Computed values

1. CH<sub>3</sub>C(O)CHO/Cu(111): rev-vdW-DF2 shortest O–Cu bond length between adsorbate and surface 1.98 Å, shortest C–Cu bond length between adsorbate and surface 2.15 Å, adsorbate C–H bond length 1.10 Å, longest C–C bond in the adsorbed species 1.50 Å, d<sub>max</sub>(C-O) within the adsorbate 1.35 Å